- rhombohedral ordered In<sub>0.5</sub>Ga<sub>0.5</sub>Se<sub>0.5</sub>Te<sub>0.5</sub> (space group No. 160): PBE+D3(BJ) (remark: doubtful: the gap is so narrow that the bands may be inverted) mean electron effective mass 0.06 m_e
- orthorhombic InCrO<sub>3</sub> (space group No. 33), under biaxial strain of +0.8% in the (100) plane: PBE mean electron effective mass 0.35 m_e